First-principles data

crystal; symmetry; functional; result
Y2WIr3; No. 194; r2SCAN meta-GGA; "states at the Fermi level per eV per atom of its element (Y 4d) 0.57; states at the Fermi level per eV per atom of its element (W 5d) 1.28; states at the Fermi level per eV per atom of its element (Ir 5d) 0.56"
Li2AgNbS4; No. 31; HSE06 hybrid DFT; "calculated least direct gap 2.84 eV; calculated band gap with spin-orbit coupling 2.81 eV"